Sn2CGe (P3m1) by HSEsol+SOC -> theoretical electronic band gap 0.00 eV
NaMgRhH6 (F-43m) by DFT (PBEsol) -> theoretical electronic band gap 2.70 eV
Mg6GeO8 (Fm-3m), at a pressure of 3 GPa by DFT (r2SCAN) -> theoretical electronic band gap 5.27 eV
Na2AgAsO4 (I-4) by BEEF-vdW -> theoretical electronic band gap 1.23 eV
Y6Al2O (Fm-3m) by DFT-LDA -> theoretical electronic band gap 0.00 eV
B2 FeSi, biaxially strained by +1% in the (110) plane by DFT (PBEsol) -> theoretical electronic band gap 0.00 eV; vs measured: unstrained FeSi (P213): band gap 0.04 eV (approximate, correlated semiconductor, low-temperature gap)
Cd2SeTe (R-3m) by HSEsol -> theoretical electronic band gap 0.00 eV
orthorhombic PtSi, shear strain of +4.5% between the [010] and [100] directions by hybrid DFT (HSE06) -> theoretical electronic band gap 0.00 eV; vs measured: unstrained PtSi (B31, Pnma): band gap 0 eV (a metal, no gap)
Sr4Ag2N (I4/mmm) by HISS -> theoretical electronic band gap 0.00 eV
YLuInO2 (I4mm) by hybrid DFT (HSE06) -> theoretical electronic band gap 0.00 eV
Zr3TiF8 (R3m) by HSE06+D3 -> theoretical electronic band gap 2.31 eV
CsSbBr6 (R-3), on the lattice of CsSbCl6 by hybrid DFT (HSE06) -> theoretical electronic band gap 2.13 eV